Calculated properties

crystal	space group	system	method	⁶⁹Ga quadrupole coupling constant [MHz]	net spin within the atom's Voronoi cell [electrons]
wurtzite GaN	P63mc, #186	N_i–Ge_Ga complex, charge +1, spin 1/2, about C1 symmetry, nucleus: Ga with 4 N at 1.90 to 1.93 Å, 1.9 Å from the atom with the most spin	PBEsol on HSE06 geometries	23.2	0.015